Calculated properties

crystal; space group; experiment; functional; result
P-3m1 MgI2(0001)/Fm-3m K2Pt(111) interface; -; -; r2SCAN+rVV10 with HSE06 band edges; "VBM of MgI2 relative to K2Pt -3.22 eV; CBM of MgI2 relative to K2Pt -0.910 eV"
film of P-3m1 Mg3Sb2(10-11) on Fm-3m LiI(100); -; -; r2SCAN+rVV10; "work of separation 0.400 J/m²; d_min (film–substrate) 2.80 Å; interface dipole Δ -0.0145 eV"
Hf4Os3Zn; Im-3m, No. 229; -; r2SCAN; B_0 208 GPa
film of Pnma CaSnO3(100) on Pnma LaRhO3(100); -; -; r2SCAN+rVV10; "work of separation 3.47 J/m²; d_min (film–substrate) 2.06 Å; interface dipole Δ 0.0307 eV"
film of P42/mnm SnO2(100) on Ia-3 Sc2O3(100); -; -; r2SCAN+rVV10; "work of separation 1.28 J/m²; d_min (film–substrate) 1.97 Å; interface dipole Δ 0.523 eV"
ZnS2 (zinc disulfide); Pa-3, No. 205; band gap 2.7 eV; HSE06; calculated band-gap energy 2.5 eV
Sc3InB4; P-6m2, No. 187; -; r2SCAN; first-stage gravimetric Al uptake capacity 9.2 %
F-43m ZnTe(110)/Pnma BaCu2Se2(001) interface; -; -; r2SCAN+rVV10 with HSE06 band edges; "VBM of ZnTe relative to BaCu2Se2 -0.265 eV; CBM of ZnTe relative to BaCu2Se2 0.0789 eV"